Calculated properties

optB88-vdW//rev-vdW-DF2 gives dissociation of adsorbed C₂H₅ into CH₃CH* and H* on Si-terminated C54 TiSi₂(111) (remark: not checked against measurements) a ΔrE for separately adsorbed species of 0.38 eV.
HISS gives a Si dangling bond (backed by one Ge, one O and one Si) with As in place of the Si near the interface of HfO2/SiO2 on Si0.75Ge0.25(001) strained to Si (0.6 Å beneath interface 1 in Si₀.₇₅Ge₀.₂₅, upper (001) Si₀.₇₅Ge₀.₂₅–SiO₂ interface) (remark: one site in one model; shallow levels aren't counted) a lowest-energy charge state over the entire Si₀.₇₅Ge₀.₂₅ bandgap of 0.00 e.
LAK on r2SCAN geometries predicts that a Ga atom (bonded to 4 O; 3.45 Å from the defect) at interstitial H (charge +1; as a hydroxyl; nearest metals In at 2.6 Å, In at 2.7 Å, Ga at 2.8 Å, In at 2.8 Å and Ga at 2.9 Å) in a-In-Ga-O (cation ratio In:Ga = 1:1) (remark: such values missed their lab check; a learned potential made the glass) has a ⁷¹Ga quadrupolar coupling constant C_Q of -6.8 MHz.
LAK on r2SCAN geometries predicts that an In atom (bonded to 6 O at 2.08 to 2.46 Å) in In₂O₃ with an amorphous structure (defect-free quenched configuration #2) (remark: such values missed their lab check, which had only other elements; a learned potential made the glass) has a QCC C_Q for In-115 of 171 MHz.
r2SCAN ΔSCF on r2SCAN+rVV10 geometries predicts that an O atom (bonded to O and Al of the surface) of adsorbed atomic O on amorphous Al₂O₃ surface with F at an areal density of 7.2 atoms/nm² (adsorbed at a surface density of 0.90 × 10¹⁴ per cm²) (remark: not checked against measurements; one small patch, and a learned potential made the glass; the surface is metastable, as it has a lower form; a bond of the surface opens; less sure, as electrons probably drifted into a level that the hole pulls down) has an O 1s CLS relative to O coordinated to 2 H in an isolated H₂O molecule of -1.15 eV and an O 1s final-state shift (screening part only) vs. O bonded to 2 H in H₂O(g) of -2.97 eV.
B2GP-PLYP-D3(BJ)//ωB97X-D3(BJ) gives the gas-phase dissociation AlH(tBu) → AlH + tBu (remark: not checked against measurements) an energy required to break the bond at T = 0 K of 1.43 eV.
r2SCAN+rVV10 predicts that the reaction [CH3S]* + Ru(tmm)(CO)3 → [CH3S]Ru(tmm)(CO)2* + CO (Ru(tmm)(CO)3 = tricarbonyl(trimethylenemethane)ruthenium) at a full inhibitor layer of methanethiol (bound by MeSH → CH3S* + ½ H2; 6.2 per nm²) on bare TiN(100) (1.78 nm² cell) (remark: not checked against measurements; its electronic state is in doubt) has a ΔE, separated reactants → adsorbed products of 1.07 eV.
HSE06 predicts that Y-substituted polar orthorhombic HfO₂ with Y on 6.25% of cation sites, having compensating vacancies on 1.56% and uncompensated vacancies on 1.56% of its O sites (stress-free, one Hf₃₀Y₂O₆₂ SQS, monodomain, 1 = long axis, 3 = polarization direction with fluorite as the nonpolar reference) (remark: not checked against measurements) has a piezoelectric charge constant d33 of -1.9 pm/V, a piezoelectric charge constant d31 of -3.0 pm/V, a piezoelectric charge constant d32 of -1.5 pm/V, a piezoelectric charge constant d15 of -3.0 pm/V, a piezoelectric charge constant d24 of 6.1 pm/V and a d33,f (clamped film, along c) of -3.16 pm/V.